Simulation summary

thermal ALD of HfSi on Si-terminated HfSi(210) (axes b < c < a) from Hf(CH3O)(MeCp)2(CH3), then SiH3Cl, doses: 10 Pa for 2 s then 100 Pa for 10 s, with 5 s purges by a mean-field microkinetic model on rev-vdW-DF2 (worse than guessing on published processes) (remark: this model missed its lab check; the model has no sink for the precursor's carbon, so any that stays limits growth; no growth of HfSi, with solid SiC favoured; that may be false, as this functional puts deposition too far uphill) → net Hf loading per cycle at T = 400 °C 0.00 atoms/nm², net Si loading per cycle at T = 400 °C 0.00 atoms/nm²
clean Mo(110), band of the umbrella of CH3 bonded to Si (one mode per cell) at the reacting site after the step SiMe3(NMe2) → SiMe3* + NMe2*, 1.1 nm² supercell by DFT-PBEsol (remark: not checked against measurements; the product may have lower forms) → absolute IR intensity A per cell (E-field perpendicular to the surface) 1.8 km/mol